Calculated properties

Calculations on Ba2Cu7(AsO4)6 (space group P-1) (at 300 K) with r2SCAN yield a lattice thermal conductivity along the a axis within a single 100 nm grain of 1.7 W/mK, a lattice thermal conductivity along the b axis within a single 100 nm grain of 1.2 W/mK and a single-grain lattice thermal conductivity κl (c axis, 100 nm grain) of 1.6 W/mK.